rock-salt ScN (001), 13.6 Å thick layer by r2SCAN → CBM depth below vacuum 3.40 eV
rhombohedral InGaZnO4 (11-20) (R3m), 8.2 Å thick layer by LDA → CBM depth below vacuum 4.87 eV